First-principles data

With PET-MAD-S 1.6 (machine-learned potential), we obtain for YScIn2N4 [Cm] (+2% biaxial strain in the (100) plane) an energy relative to the unstrained cell of 11.96 meV/atom and a mean in-plane stress, positive in tension of 7.215 GPa.
Calculations on Ni3PtSi4 [No. 146] (under biaxial strain of -4.5% in the (0001) plane, other dimensions fixed) with PET-OMat-S (machine-learned potential) yield an energy relative to the unstrained cell of 68.36 meV/atom and a mean in-plane stress, positive in tension of -22.07 GPa.
Calculations on Fe6Co6PtNi [P4mm] (-1.5% uniaxial strain along [100]) with MACE-MPA-0 (machine-learned potential) yield an energy relative to the unstrained cell of 1.154 meV/atom and a uniaxial stress, positive in tension of -2.106 GPa.
Calculations on AlGa3Sb4 [No. 8] ((001)-plane biaxial strain: -1.2%) with MACE-MPA-0 (machine-learned potential) yield an energy relative to the unstrained cell of 2.246 meV/atom and a mean in-plane stress, positive in tension of -1.014 GPa.
Calculations on SnPbSSe [No. 25] ([010]–[100] shear strain: +3%) with DFT-PBEsol yield an energy relative to the unstrained cell of 1.210 meV/atom and a shear stress of 0.490 GPa.
Calculations on 3R-InSe (under biaxial strain of +1% in the (0001) plane, other dimensions fixed) with PBE+D3(BJ) yield an energy relative to the unstrained cell of 1.538 meV/atom and a mean in-plane stress, positive in tension of 0.827 GPa.
Calculations on Ti2TaNbCo8 [R3m] (+1.5% uniaxial strain along [11-20]) with MACE-MPA-0 (machine-learned potential) yield an energy relative to the unstrained cell of 1.760 meV/atom and a uniaxial stress, positive in tension of 2.985 GPa.
With PET-OMAD-S+D3(BJ) (machine-learned potential), we obtain for Cd4MgO5 [No. 8] (under uniaxial strain of +2% in the [010] direction) an energy relative to the unstrained cell of 0.898 meV/atom and a uniaxial stress, positive in tension of 0.921 GPa.
Calculations on AlIn2ScN4 [No. 99] (under uniaxial strain of +0.8% in the [110] direction) with PET-OMAD-S (machine-learned potential) yield an energy relative to the unstrained cell of 0.561 meV/atom and a uniaxial stress, positive in tension of 1.905 GPa.
Calculations on Zn3Mn2VTi2 [No. 38] ((001)-plane biaxial strain: +2%) with MACE-MPA-0 (machine-learned potential) yield an energy relative to the unstrained cell of 2.654 meV/atom and a mean in-plane stress, positive in tension of 1.509 GPa.
Calculations on ZnCd2SeTe2 [No. 156] (under biaxial strain of +1.6% in the (10-10) plane, other dimensions fixed) with DFT-PBEsol yield an energy relative to the unstrained cell of 4.410 meV/atom and a mean in-plane stress, positive in tension of 1.588 GPa.
With PET-OMat-S (machine-learned potential), we obtain for Cu6SeS5 [No. 8] ((010)-plane biaxial strain: -2.4%) an energy relative to the unstrained cell of 7.651 meV/atom and a mean in-plane stress, positive in tension of -3.005 GPa.